First-principles data

Calculations on pseudomorphic Mo on Ru(0001) (2 monolayers) with r2SCAN+rVV10 yield a work function of 5.25 eV, a shortest distance from the first layer to substrate Ru of 2.70 Å, a Bader charge per atom of the first layer of 0.27 e, a magnitude of the top layer's Hirshfeld spin moment per atom of 0.00 μB and a top layer's d-band centre relative to the Fermi level of -0.01 eV.
Calculations on a Zn atom (bonded to 4 O; 2.37 Å from the defect) at an O vacancy (charge 0; the missing O was bonded to 4 Zn; nearest metals Zn at 1.5 Å, Zn at 1.6 Å, Zn at 2.3 Å, Zn at 2.4 Å and Zn at 3.6 Å) in a-Ga-Zn-O (cation ratio Ga:Zn = 1:5) with LAK on r2SCAN geometries (remark: such values missed their lab check; a learned potential made the glass) yield a quadrupole coupling C_Q of ⁶⁷Zn of 19.3 MHz.
With DFT (PBEsol), we obtain for w-Al0.75Sc0.25N:Ga with Ga at 8.33% of cation sites ((0001) film at +3% biaxial strain, one quasi-random Al32Sc12Ga4N48 cell, single domain) (remark: not checked against measurements) a piezoelectric constant e33 of 3.29 C/m², a piezoelectric constant e31 of -0.65 C/m², a piezoelectric constant e15 of -0.11 C/m² and a piezoelectric constant e31,f of a clamped film of -3.18 C/m².
With B2GP-PLYP-D3(BJ)//ωB97X-D3(BJ), we obtain for the gas-phase dissociative ionization e⁻ + MeCH=NH → CH3CHN + H⁺ + 2 e⁻ (parent molecule: ethanimine) (remark: this method's mean absolute error is over its lab check's limit) a thermochemical threshold energy at 0 K of 17.31 eV.